RbKNaAs (P63mc, hexagonal) was studied in LDA (VWN) (remark: doubtful: the gap is so narrow that the bands may be crossed or inverted), where its theoretical band gap equals 0.02 eV.
NaSrAlF6 (P312) was studied in DD-r²SCANH, where its theoretical smallest direct gap equals 13.38 eV.
NbWGe2Si2 (Cmmm, orthorhombic) was studied in PBEsol+DMFT, where its largest lasting moment of a d shell in the paramagnet equals 0.091 μB, its largest instantaneous moment of a d shell equals 1.707 μB and its mass enhancement of the quasiparticles equals 1.040.
Within DFT-HSE06, Rb2AuCl (Cmcm, orthorhombic) (+2.4% strain along the [010] axis, no transverse cell relaxation) (remark: without LO-TO splitting) is found to have a highest zone-center phonon of 131 cm-1.
AgZnPO4 (I-4, tetragonal) was studied in DFT-PBEsol (remark: without LO-TO splitting), where its highest zone-center phonon equals 972 cm-1.
Within rMS-RPBEl, ZrNi2B2 (I4/mmm, tetragonal) is found to have a density of states within about 0.2 eV of the Fermi level of 0.540 states/eV per atom.
Within PET-MAD-S 1.6+D3(BJ) (machine-learned potential), CdHg2Zn3Se6 (P3m1, trigonal) is found to have an elastic constant C44 of 17.16 GPa, a Poisson's ratio (Hill average) of 0.339, a longitudinal speed of sound in a polycrystal of 3.560 km/s, a transverse speed of sound in a polycrystal of 1.757 km/s and an elastic Debye temperature of 199.5 K.
CsK2Br3 (Immm, orthorhombic) (at a pressure of 6 GPa) was studied in evGW@r²SCAN, where its theoretical smallest direct gap equals 8.030 eV.
TaFeRh2 (P4/mmm, tetragonal) was studied in DFT-r2SCAN, where its magnetic moment equals 0.68 μB/atom.
CuAgCdGeS2Te2 (C2, monoclinic) was studied in PET-OMat-S (machine-learned potential), where its shear modulus (Hill average) equals 16.13 GPa, its Young's modulus (Hill average) equals 43.49 GPa, its Poisson's ratio (Hill average) equals 0.348, its longitudinal speed of sound in a polycrystal equals 3.600 km/s, its transverse speed of sound in a polycrystal equals 1.739 km/s and its elastic Debye temperature equals 195.7 K.
Within DFT-PBEsol, MnCo4Cd2In (Pmmm) (on the lattice of MnCo4Al2In) is found to have a mean distance to the nearest neighbour of 2.436 Å and a mean distance from the Cd site to its 14 nearest neighbours of 2.672 Å.
Within LDA+U, AgFe2IO6 (R3, rhombohedral) is found to have a magnetic moment of 0.00 μB/atom.
Within DFT-r2SCAN, CdZn2O3 (Imm2, orthorhombic) (remark: without LO-TO splitting) is found to have a highest zone-center phonon of 543 cm-1.
Pb3ZnS4 (P4/mmm, tetragonal) (keeping the Pb3SnS4 lattice) was studied in HISS, where its theoretical smallest direct gap equals 1.134 eV.
Within r²SCAN+rVV10, B4P3N (Imm2, orthorhombic) (+3% equibiaxial strain in (010)) is found to have a lattice constant a of 6.273 Å, a lattice constant b of 7.389 Å, a lattice constant c of 5.392 Å, a density of 1.996 g/cm³, a mean distance to the nearest neighbour of 1.681 Å and a shortest distance from B to its first shell of neighbours of 1.503 Å.
VNbMoP3 (R3, rhombohedral) (-0.8% equibiaxial strain in (0001)) was studied in DFT-PBEsol, where its lowest optical phonon at the zone centre (negative if imaginary) equals 207.3 cm⁻¹.
Within r²SCAN+D3(BJ), HfMoS4 (Pm, monoclinic) (remark: without LO-TO splitting) is found to have a highest zone-center phonon of 397 cm-1.
ordered In0.2Ga0.8As (R3m, rhombohedral) was studied in DFT-HSE06, where its density equals 5.310 g/cm³, its mean distance to the nearest neighbour equals 2.473 Å, its lattice constant a equals 4.077 Å, its lattice constant c equals 50.08 Å and its mean distance from the As site to its 4 nearest neighbours equals 2.500 Å.
Ba2Sr2Pd (P4/mmm, tetragonal) was studied in PET-OMat-S (machine-learned potential), where its volume equals 49.2 Å³/atom.
Mg3PtGa3Ge2 (P-62m) was studied in DFT-PBEsol, where its density of states within about 0.2 eV of the Fermi level equals 0.172 states/eV per atom.
Ta2NbWC2 (P3m1) was studied in DFT-r2SCAN, where its resistivity at 300 K equals 17.4 μΩ cm.
NbIrCo2 (P4/mmm, tetragonal) (-0.8% equibiaxial strain in (110)) was studied in DFT-PBEsol, where its lowest optical phonon at the zone centre (negative if imaginary) equals 155.2 cm⁻¹, its electron-phonon coupling constant λ equals 0.245 and its electrons' mean free path at 300 K equals 9.823 nm.
Within SevenNet-0 (machine-learned potential), SrCu2 (P6/mmm, hexagonal) is found to have a bulk modulus of 48 GPa.
α-Ti (-2.4% equibiaxial strain in (10-10)) was studied in DFT-PBEsol, where its density of states within about 0.2 eV of the Fermi level equals 1.204 states/eV per atom, its mean Fermi velocity equals 2.623 10⁵ m/s, its energy relative to the unstrained cell equals 12.20 meV/atom and its mean in-plane stress, positive in tension equals -4.341 GPa.
Within PET-OMat-S (machine-learned potential), V4Pd (Fmmm, orthorhombic) (remark: without LO-TO splitting) is found to have a highest zone-center phonon of 261 cm-1.
Within r²SCAN+rVV10, CdHg4Se3Te2 (Imm2, orthorhombic) is found to have a volume of 31.2 Å³/atom.
Within AM05, ZrRu2Si (Fm-3m) (at 1.5 GPa) is found to have a volume of 14.4 Å³/atom.
ordered Nb0.5Ta0.5Mo2 (Cmmm, orthorhombic) (applied [100]–[001] shear of +4.5%) was studied in DFT-r2SCAN, where its mean distance to the nearest neighbour equals 2.746 Å, its shortest distance from Mo to its first shell of neighbours equals 2.723 Å and its longest distance from Mo to its first shell of neighbours equals 2.793 Å.
Within DFT-r2SCAN, PbHg2S3 (Cc, monoclinic) is found to have a mean distance from the Pb site to its 4 nearest neighbours of 2.832 Å.
VFe5 (P2/m, monoclinic) was studied in DFT-PBEsol (remark: doubtful), where its density of states within about 0.4 eV of the Fermi level equals 0.777 states/eV per atom, its spin polarisation near the Fermi level equals 14.30 %, its highest zone-centre vibration of the computed cell equals 324.9 cm⁻¹ and its largest spin moment on one atom equals 2.343 μB.
Sc2AuAl (P4/mmm) was studied in DFT-HSE06, where its lowest optical phonon at the zone centre (negative if imaginary) equals 89.60 cm⁻¹.
Within DFT-PBEsol, SrAg4Sb2 (R-3m, rhombohedral) (remark: without LO-TO splitting) is found to have a highest zone-center phonon of 151 cm-1.